DFT results

| formula | symmetry | case | method | result | expt. |
|---|---|---|---|---|---|
| MgGa2 intermetallic | P6_3/mmc | - | r2SCAN | heat of formation -0.1 eV per atom | MgGa2 (phase not stated): formation enthalpy -34.2 kJ/mol (referred to solid Mg and solid Ga) |
| FeSO3·3H2O | P21/c | - | r²SCAN+U+rVV10 | calculated bandgap energy 3.5 eV | - |
| potassium zirconium oxide K2ZrO3 | Pnma | - | r2SCAN | net magnetization 0.0 μB per atom | - |
| columbite-(Mn) (MnNb2O6) | - | double counting: fixed, bands: r2scan, kelvin: 600 | r²SCAN+DMFT at 600 K with a fixed double counting, paramagnetic | paramagnetic DMFT band gap 2.86 eV; largest long-time local moment (z component, paramagnetic DMFT) 4.76 Bohr magnetons; largest instantaneous local magnetic moment along one axis from DMFT 4.79 Bohr magnetons | - |
| strontium magnesium phosphide Sr2MgP2 | Cmc2_1 | - | r²SCAN+rVV10 | heat of formation -1.2 eV per atom | - |
| La4SiO2 | Cmcm | - | r2SCAN | shear modulus G 41.7 GPa; Young's modulus E 107 GPa | - |
| Nb2Co3Ga | P63/mmc | (10-10) surface | r2SCAN | E_vac − E_F 4.5 eV | - |
| Y5Ni2Bi intermetallic | I4/mcm | element: Ni, hole: whole | r²SCAN, with a whole hole | first inflection point of the Ni K-edge with a full core hole 8340.3 eV; position of the first Ni K-edge XANES peak (full core hole) 8341.3 eV; Ni K-edge XANES first-peak cross section (full core hole) 0.015 Mb; energy of the strongest Ni K-edge peak (full core hole) 8354.0 eV | - |